| formula | symmetry | case | method | result |
|---|---|---|---|---|
| Cu$_{3}$NaO$_{12}$Ti$_{4}$ | Im$\bar{3}$ | double counting: following, kelvin: 600 | r²SCAN+DMFT at 600 K | smaller of the magnetic-ion shares of the valence and conduction band edge states in DMFT, taken as 0 when no gap exists or a wide band sets it 0.00 % |
| BCd$_{11}$LiO$_{24}$Zn$_{11}$ | P1 | - | B3LYP | formation enthalpy -1.43 eV/atom |